Crystal	Symmetry	Case	Method	Result	experiment
PdCoSi2	P21	-	DFT (PBEsol)	lattice constant a 4.591 Å; lattice constant b 4.612 Å; lattice constant c 4.604 Å; density 7.551 g/cm³; mean distance to the nearest neighbour 2.379 Å; β of the conventional cell 91.81 °	-
InAgAsCl	I212121	-	DFT (PBEsol)	lowest optical phonon at the zone centre (negative if imaginary) 10.95 cm⁻¹	-
TiSi2O6	C222	+2.4% biaxial strain in the (100) plane, other dimensions held	rigid-ion Morse (force field)	energy relative to the unstrained cell 14.27 meV/atom; mean in-plane stress, positive in tension 5.903 GPa	-
MgGeN2	P3m1	-	DFT (PBEsol)	lattice constant a 3.209 Å; lattice constant c 5.369 Å; density 4.333 g/cm³; mean distance to the nearest neighbour 1.875 Å; longest distance from N to its first shell of neighbours 2.148 Å	MgGeN2 (Pna21): density = 4.41 g/cm³ (X-ray density, X-ray powder diffraction)